First-principles data

We ran transition-state theory on optB88-vdW//r2SCAN+rVV10 (no better than guessing on published processes) on the initial uptake of HfI4 after the inhibitor acetylacetone (enol) (100 Pa; a layer with a one-molecule gap in each cell wherever it stays) on bare Cu(111) vs. a-HfO2 (6.7 OH/nm²) (p_precursor = 10 Pa) (remark: r2SCAN+rVV10 missed its lab check on sticking probabilities; first steps on ideal surfaces, not a film's selectivity; one patch of a glass that a learned potential made; the limits are for a further step that takes 1 s or no time; this approach missed its lab check on selectivity; uptake on Cu(111) may be too high; uptake on HfO2 is rough) and found that its lower bound on log10(r_uptake on Cu(111) / r_uptake on HfO2) at 150 °C is 0.0 and its upper estimate of log10 of the uptake rate on Cu(111) relative to HfO2 at 150 °C is 3.1.